crystal & case & functional & remark & result \\
\hline
Si on Ga's site with added H near the interface of Al2O3 on GaN(0001) & distance from interface 1 6.1 Å, within GaN, (0001) Ga-face in contact with Al$_2$O$_3$ & DFT (r2SCAN) & one site in one model; one charge is only metastable; the passivant doesn't stay bonded at the defect; the same calculation in HSE06 missed its lab check & energy of the +2/+1 transition level relative to the valence-band edge of GaN 2.78 eV \\
Ga-site vacancy close to the SiO$_2$/GaN(1$\bar{1}$00) interface & 4.3 Å into the GaN from interface 2, site bonded to 4 N & HISS & one site in one model; a metastable level in HSE06; the defect moves or rebonds away from this site; the same calculation in HSE06 missed its lab check & energy of the +1/0 transition level relative to the valence-band edge of GaN 0.58 eV \\
F on N's site with added H near the interface of Si3N4 on the polar faces of GaN & 6.1 Å into the GaN from interface 1, the Ga face, (0001), of GaN against Si3N4 & HISS & one site in one model; the same calculation in HSE06 missed its lab check & energy of the +3/+1 transition level relative to the valence-band edge of GaN 2.05 eV \\